Computed values

When Ag2ZnGeSe4 (I-4) is calculated with HSE06, the calculated minimum direct band gap is 1.26 eV and the calculated band gap in the presence of spin-orbit coupling is 1.22 eV.
When Cs3CeAc3S8 (R-3m) is calculated with HSE06, the calculated minimum direct band gap is 2.60 eV, the calculated band gap in the presence of spin-orbit coupling is 2.42 eV and the calculated direct band gap with SOC is 2.42 eV.
We ran HSE06 on orthorhombic YClF₂ (Cmcm) and found that its calculated minimum direct band gap is 6.68 eV and its calculated band gap in the presence of spin-orbit coupling is 6.54 eV.
When triclinic K₂InVCl₆ (P1̄) is calculated with r2SCAN+U+rVV10, the calculated minimum direct band gap is 0.80 eV.
We ran HSE06 on tetragonal LuAP (LuAlO₃) (I4/mcm) and found that its calculated minimum direct band gap is 5.68 eV and its calculated band gap in the presence of spin-orbit coupling is 5.64 eV.
When monoclinic RbNp(PO₄)₂ (C2/m) is calculated with HSE06, the calculated minimum direct band gap is 3.04 eV.
We ran r2SCAN on orthorhombic CsMgAlF₆ (Imma) and found that its calculated minimum direct band gap is 8.22 eV.
We ran r2SCAN on monoclinic Ho₅YN₆ (C2/m) (remark: 4f levels left out) and found that its calculated minimum direct band gap is 0.84 eV.
We ran GW (G0W0@r2SCAN) on hexagonal RbSr(CO₃)F (P6̄m2) and found that its calculated minimum direct band gap is 7.59 eV, its quasi-particle pole strength at the valence band top is 0.81, its quasiparticle residue at the bottom of the conduction band is 0.89, its calculated band gap in the presence of spin-orbit coupling is 7.59 eV and its calculated direct band gap with SOC is 7.59 eV.
When trigonal Cs₃Eu₂Cl₉ (P3̄m1) is calculated with HSE06, the calculated minimum direct band gap is 2.26 eV.
We ran HSE06 on monoclinic Bi₂CuMnO₆ (C2) and found that its calculated minimum direct band gap is 2.20 eV.
We ran HSE06 on Gd2(CO3)3 (I213) and found that its calculated minimum direct band gap is 7.59 eV.
We ran HSE06 on tetragonal RbCuMnS₂ (I4̄m2) and found that its calculated minimum direct band gap is 3.09 eV.
We ran HSE06 on rhombohedral SrAl₂O(BO₃)₂ (R3̄c) and found that its calculated minimum direct band gap is 6.42 eV and its calculated band gap in the presence of spin-orbit coupling is 6.41 eV.
When monoclinic Tl₂USnTe₄ (P2/m) is calculated with HSE06, the calculated minimum direct band gap is 1.01 eV.
When monoclinic C₃H₁₂GaP (P2₁/m) is calculated with HSE06, the calculated minimum direct band gap is 6.28 eV and the calculated band gap in the presence of spin-orbit coupling is 6.12 eV.